HoIn (space group Pm-3m) / r2SCAN, for the best-conducting or the mean polarisation (remark: above a zero of ε1 at 0.63 eV that is too damped to count) / Epl of the lowest plasmon mode (best-conducting or average polarization) 12.80 eV
In6SnS8 (space group Fm-3m) / r2SCAN+rVV10, for the best-conducting or the mean polarisation / Epl of the lowest plasmon mode (best-conducting or average polarization) 2.00 eV
YSnI (space group P4/nmm) / r2SCAN, for the best-conducting or the mean polarisation (remark: above a zero of ε1 at 1.33 eV that is too damped to count) / Epl of the lowest plasmon mode (best-conducting or average polarization) 15.57 eV
Zr9S2 (space group P21/c) / r2SCAN, for the best-conducting or the mean polarisation (remark: above a zero of ε1 at 8.25 eV that is too damped to count) / Epl of the lowest plasmon mode (best-conducting or average polarization) 18.27 eV
RbBa3Ca12Nb16O48 (space group Pmmm) / r2SCAN, for the best-conducting or the mean polarisation / Epl of the lowest plasmon mode (best-conducting or average polarization) 2.07 eV
CoGa2 (space group P4/mmm) / r2SCAN, for the best-conducting or the mean polarisation (remark: above a zero of ε1 at 1.79 eV that is too damped to count) / Epl of the lowest plasmon mode (best-conducting or average polarization) 15.13 eV
Y2HfN3 (space group Immm) / r2SCAN, for the best-conducting or the mean polarisation / Epl of the lowest plasmon mode (best-conducting or average polarization) 2.09 eV
AgCuZnGaS4 (space group I-4) / r2SCAN+rVV10, for the best-conducting or the mean polarisation / Epl of the lowest plasmon mode (best-conducting or average polarization) 1.48 eV
AcTa2O6 (space group P4/mmm) / r2SCAN, for the best-conducting or the mean polarisation / Epl of the lowest plasmon mode (best-conducting or average polarization) 1.73 eV
Ta4CN3 (space group Pm-3m) / r2SCAN, for the best-conducting or the mean polarisation (remark: above a zero of ε1 at 4.06 eV that is too damped to count) / Epl of the lowest plasmon mode (best-conducting or average polarization) 20.17 eV
YGeI (space group P-3m1) / r2SCAN, for the best-conducting or the mean polarisation (remark: above a zero of ε1 at 2.68 eV that is too damped to count) / Epl of the lowest plasmon mode (best-conducting or average polarization) 15.38 eV
SnBi2Sb2 (space group P3m1), wavelength: 633, thickness: 10 / r2SCAN+rVV10, for the best-conducting or the mean polarisation (remark: above a zero of ε1 at 0.16 eV that is too damped to count) / Epl of the lowest plasmon mode (best-conducting or average polarization) 14.50 eV
Zr2CN (space group C2/m) / r2SCAN, for the best-conducting or the mean polarisation (remark: above a zero of ε1 at 2.07 eV that is too damped to count) / Epl of the lowest plasmon mode (best-conducting or average polarization) 15.49 eV
Mg2Hg (space group P4/nmm) / r2SCAN, for the best-conducting or the mean polarisation / Epl of the lowest plasmon mode (best-conducting or average polarization) 10.50 eV
Sc6Sb2TeI6 (space group P-3m1) / r2SCAN, for the best-conducting or the mean polarisation (remark: above a zero of ε1 at 1.22 eV that is too damped to count) / Epl of the lowest plasmon mode (best-conducting or average polarization) 16.43 eV
La4Al3 (space group I4/mmm) / r2SCAN, for the best-conducting or the mean polarisation (remark: above a zero of ε1 at 0.50 eV that is too damped to count) / Epl of the lowest plasmon mode (best-conducting or average polarization) 11.83 eV
LiCd2 (space group Immm) / r2SCAN, for the best-conducting or the mean polarisation / Epl of the lowest plasmon mode (best-conducting or average polarization) 8.48 eV
Li3Mg3Pd3Si2P (space group Imm2) / r2SCAN, for the best-conducting or the mean polarisation (remark: above a zero of ε1 at 1.71 eV that is too damped to count) / Epl of the lowest plasmon mode (best-conducting or average polarization) 16.08 eV
ScOs2Ga (space group Fm-3m) / r2SCAN, for the best-conducting or the mean polarisation / Epl of the lowest plasmon mode (best-conducting or average polarization) 2.07 eV
Co2C (space group Pnnm) / r2SCAN, for the best-conducting or the mean polarisation (remark: above a zero of ε1 at 0.27 eV that is too damped to count) / Epl of the lowest plasmon mode (best-conducting or average polarization) 13.05 eV
cubic Laves phase UMn2 / r2SCAN, for the best-conducting or the mean polarisation (remark: above a zero of ε1 at 0.49 eV that is too damped to count) / Epl of the lowest plasmon mode (best-conducting or average polarization) 10.69 eV
Mo3O7F2 (space group Amm2) / r2SCAN, for the best-conducting or the mean polarisation / Epl of the lowest plasmon mode (best-conducting or average polarization) 1.93 eV
CsNdCuTe3 (space group Cmc21) / r2SCAN, for the best-conducting or the mean polarisation (remark: above a zero of ε1 at 1.14 eV that is too damped to count) / Epl of the lowest plasmon mode (best-conducting or average polarization) 10.96 eV
U2Cr2C3 (space group C2/m), wavelength: 633, thickness: 10 / PBEsol, for the best-conducting or the mean polarisation (remark: above a zero of ε1 at 0.40 eV that is too damped to count) / Epl of the lowest plasmon mode (best-conducting or average polarization) 16.72 eV